Computed values

amorphous InGaZnO4 with 6.9 OH per nm², surface Ga atom (bonded to 4 O, and to N of the adsorbate; 1.0 Å below the adsorbate-free surface's top heavy atom) beside intact adsorbed SiH3(NMe2), coverage 0.86 per nm² by HSE06 ΔSCF on r2SCAN+rVV10 geometries (remark: its lab check passed, but had no case like this; one small patch, and a learned potential made the glass; the surface is metastable, as it has a lower form; partly dissociated, with a bond stretched by over 18%; its calibration, in a metal, may not carry over) => core-level Ga 2p3/2 binding energy (from the vacuum level of the adsorbate-free surface, calibrated to one measured line) 1122.03 eV
isolated neutral Mn–Rh atom pair, lowest-energy electronic solution found, vs. two non-interacting atoms by scalar-relativistic r2SCAN (remark: not checked against measurements) => interaction energy (1.2 Å apart) 37.16 eV, interaction energy (1.3 Å apart) 21.43 eV, interaction energy (1.4 Å apart) 12.19 eV, interaction energy (1.5 Å apart) 6.295 eV, interaction energy (1.6 Å apart) 2.534 eV, interaction energy (1.8 Å apart) -0.910 eV
Si:HfO2, tetragonal P42/nmc, 3.12% cation-site substitution with 3.12% O-site vacancies that are not charge-compensated, zero external stress, random alloy modelled by one Hf31SiO62 SQS by r2SCAN (remark: not checked against measurements; the tetragonal cell is distorted, and is tetragonal only on average; the atoms moved further after the cell was relaxed, which leaves some stress) => shortest edge of the pseudocubic cell 5.049 Å, middle edge of the pseudocubic cell 5.053 Å, longest edge of the pseudocubic cell 5.184 Å
O2 adsorbed on the Rh(111) surface with 1.9 preadsorbed acetylacetonate ligands per nm², 1.57 nm² cell, acac: acetylacetonate by rev-vdW-DF2 (remark: this method missed its lab check on clean surfaces) => adsorption energy (negative if bound) -1.80 eV
the reaction TiCl4* + Al* → TiCl3* + AlCl* on Al-terminated γ-TiAl(110) by harmonic transition-state theory on r2SCAN+rVV10//rev-vdW-DF2 (remark: the same calculation in rev-vdW-DF2 missed its lab check on barriers; the energy of spin polarization is rev-vdW-DF2's; the saddle is only one stage's, and another may be higher; DFT didn't follow the whole path; the slab's lower magnetic state isn't used) => log10 of the backward rate constant in s⁻¹ (300 °C, per site at unit coverages) 5.6
gaseous HfCp2⁻, quartet, anion of: bis(cyclopentadienyl)hafnium by ωB97X-D3(BJ) (remark: more diffuse functions might bind the anion more) => Hirshfeld charge on the Hf atom 0.02 e, Hirshfeld charge on each cyclopentadienyl ligand -0.51 e, Hirshfeld spin population on the Hf atom 1.94, Hirshfeld spin population on each cyclopentadienyl ligand 0.53
amorphous HfO2 with 6.7 F per nm², with adsorbed H2O, intact molecule, surface coverage 0.84 nm^-2 by HSE06-D3//r2SCAN+rVV10 (remark: not checked against measurements; one small patch, and a learned potential made the glass; the surface is metastable, as it has a lower form; a bond of the surface opens) => adsorption energy (negative if bound) -1.32 eV
reaction Co(CO)3(NO)(g) + Al(CH3)3(g) → CoAl(s) + HCN(g) + 4 CO(g) + 5/2 H2(g) + CH3(g) by ωB97M-V with measured sublimation enthalpies and rev-vdW-DF2's formation energy of the solid (remark: this method missed its lab check) => reaction enthalpy at 298 K 0.96 eV
Al(CH3)F2 adsorbed on Al-terminated Al3Ta(110) by detailed balance with unit sticking on RPBE//rev-vdW-DF2 (remark: the same calculation in rev-vdW-DF2 missed its lab check on binding energies) => log10 of the desorption rate constant in s⁻¹ (200 °C) 2.8, log10 of the desorption rate constant in s⁻¹ (300 °C) 5.3, log10 of the desorption rate constant in s⁻¹ (400 °C) 7.0
Si0.5Ge0.5(100)-(2×1), with one H on each dimer atom, band of the bend of SiH bonded to two Ge and Si (4 modes per cell) at the reacting site before the step Si-H* + Hf(NMe2)4 → Si-Hf(NMe2)3* + HNMe2, 1.2 nm² cell by PBEsol (remark: not checked against measurements; one random arrangement of the alloy; rough, from few k-points) => infrared intensity (per cell, summed over both in-plane directions) 1600 km/mol
beta-N4Si3 (P63/m), C_N-H_i, 0 charge state, on the nitrogen site with 3 silicon neighbors between 1.73 and 1.74 Å by r2SCAN (remark: such values missed their lab check; the frozen core may make Si's shifts 10 to 20% too large) => initial-state Si 2p binding-energy shift from the perfect crystal (one atom 1.9 Å from the defect's centre) -0.32 eV, initial-state Si 2p binding-energy shift from the perfect crystal (mean over 2 atoms 2.0 Å from the defect's centre) -0.36 eV, initial-state Si 2p binding-energy shift from the perfect crystal (one atom 2.9 Å from the defect's centre) 0.04 eV
gaseous Ru(CO)3(CNMe)⁺, doublet, cation of: tricarbonyl(methyl isocyanide)ruthenium by ωB97X-D3(BJ) => highest Hirshfeld spin population on one carbonyl ligand 0.01, Hirshfeld spin population on the methyl isocyanide ligand 0.01
polar o-ZrO2 with 6.25% of the cations replaced by Ti, (111)-oriented film at -3% biaxial strain, single Zr30Ti2O64 special quasirandom structure by r2SCAN (remark: not checked against measurements) => lattice constant a 5.208 Å, lattice constant b 5.000 Å, lattice constant c 5.032 Å
GaN, F_N-Sn_Ga, charge +1, atom: N with 3 Ga at 1.93 to 1.95 Å and 1 Sn at 2.12 Å, 2.1 Å from the defect by HSE06 ΔSCF on r2SCAN geometries (remark: such values missed their lab check) => core-level N 1s binding-energy shift (relative to the perfect crystal) 0.21 eV
antiparallel bilayer ZrSe2 with AbC AcB stacking, biaxial strain ε = -4%, site order: bottom to top, uppercase = anion by HSE06-D3(BJ) on r2SCAN+rVV10 geometries (remark: not checked against measurements) => electrostatic potential step (vacuum above minus below) 81.2 mV
Al3Pt2 (P-3m1), substitutional C (C_Al) in the off-centre configuration, Al site, Wyckoff position 2d by RPBE (remark: not checked against measurements) => formation energy relative to that of C's most stable site (extreme Pt-rich limit, where a native defect costs no energy) 0.69 eV, formation energy relative to that of C's most stable site (extreme Al-rich limit, where a native defect costs no energy) 3.78 eV, formation energy relative to that of C's most stable site (chemical potentials midway between their two extremes) 1.82 eV
InP (F-43m), (111)[11-2] shear at a constant hydrostatic pressure of 4 GPa, other stress components relaxed, stress and strain relative to the hydrostatic state by HSE06 on r2SCAN geometries (remark: on a coarse k-mesh that may miss the band edges) => band gap (at r2SCAN's highest stress) 0.20 eV
cyclo[CH(SiH)CHCHCHCH] on the Ni termination of δ-Ni2Si(100) (cell axes b < a < c) by r2SCAN+rVV10//rev-vdW-DF2 (remark: the same calculation in rev-vdW-DF2 missed its lab check) => formation energy (against SiH4(g), CH4(g) and H2(g)) 3.83 eV
α-cristobalite SiO2(101) surface with 4.9 single silanol groups per nm², C atom (in C4H11O2Si; bonded to 2 H, C and Si) of the adsorbed product of the step O-Si(nPr)(OMe)2* + H2O → O-Si(nPr)(OH)(OMe)* + MeOH (earlier: Si(nPr)(OMe)3 binds at O-H and loses OMe as MeOH), areal coverage of 0.61 per square nanometer by r2SCAN+rVV10 (remark: the product may have lower forms) => bond length C-H 1.10 Å, bond length C-C 1.54 Å, bond length C-Si 1.85 Å, height above the adsorbate-free surface's top heavy atom 2.3 Å
zinc-blende AlAs (F-43m), interstitial Ni, neutral, 1e20 defects/cm³ by PBEsol (partly with r2SCAN force constants) + T-matrix and Boltzmann transport (remark: the same calculation in r2SCAN missed its lab check; rough, as an atom is too loosely held to be harmonic) => mean phonon-defect scattering rate from the force-constant change alone (0.5 THz) 0.012 ns⁻¹, mean phonon-defect scattering rate from the force-constant change alone (1 THz) 0.27 ns⁻¹, mean phonon-defect scattering rate from the force-constant change alone (1.5 THz) 2.9 ns⁻¹, mean phonon-defect scattering rate from the force-constant change alone (2 THz) 49 ns⁻¹, mean phonon-defect scattering rate from the force-constant change alone (3 THz) 65 ns⁻¹, mean phonon-defect scattering rate from the force-constant change alone (4 THz) 55 ns⁻¹
C (Fd-3m), F_C center, 1 × 10²⁰ cm⁻³ defects in the +2 charge state, 1 unpaired electron each, excluding scattering by free carriers by r2SCAN + T-matrix and Boltzmann transport (remark: this method missed its lab check on dopants that give free carriers; leaves out scattering by the defect's spin or reorientation) => lattice thermal conductivity at 300 K (with only the defect's mass change) 1620 W/(m K), lattice thermal conductivity at 300 K (with only the defect's force-constant change) 658 W/(m K)
TiN(100) surface carrying 1.4 adsorbed fluorine atoms per nm², with no adsorbates beforehand, reaction F(g) → F(surface), cell area 0.71 nm² by rev-vdW-DF2//r2SCAN+rVV10 (remark: not checked against measurements) => mean reaction energy (from zero up to this coverage) -5.51 eV
gaseous B(vinyl)2⁻, triplet, anion of: divinylboron by PBE0-D3(BJ)//ωB97X-D3(BJ) (remark: the singlet is spin-contaminated, so the true gap is probably about twice this) => electronic energy of the singlet relative to the triplet 0.10 eV
Si, S_i center, most stable configuration on the diffusion path by r2SCAN (remark: this method missed its lab check) => relaxation volume (charge 0) 18.7 Å³